- MgZn2SSeTe (space group P1): DFT (LDA) effective mass of electrons 0.13 m₀
- Mg3Zn4S5Se2 (space group R3m): LMBJ effective mass of electrons 0.29 m₀
- ordered MgSb1.5As0.5 (space group C2): DFT-r2SCAN effective mass of electrons 0.25 m₀
- BiCuCaTe3 (space group P2_1/m): DFT-PBEsol (remark: doubtful) effective mass of electrons 0.29 m₀
- HgBaNaSb (space group F-43m): DFT-PBEsol effective mass of electrons 0.18 m₀
- AuSr2N (space group R-3m): DFT-PBEsol (remark: doubtful) effective mass of electrons 0.14 m₀
- FeLiO3 (space group R-3): LDA+U (remark: doubtful) effective mass of electrons 4.54 m₀
- CuScMgTe3 (space group P2_1/m): DFT-r2SCAN effective mass of electrons 0.47 m₀
- CaSr2SbBr3 (space group P4/mmm): r2SCAN+D4 effective mass of electrons 0.41 m₀
- ZnLiCsO2 (space group I-4m2): PBEsol+U effective mass of electrons 0.33 m₀
- ZnInGaTe4 (space group I-4): DFT-PBEsol (remark: doubtful) effective mass of electrons 0.09 m₀
- AgAlSTe (space group Cc): optB86b-vdW effective mass of electrons 0.15 m₀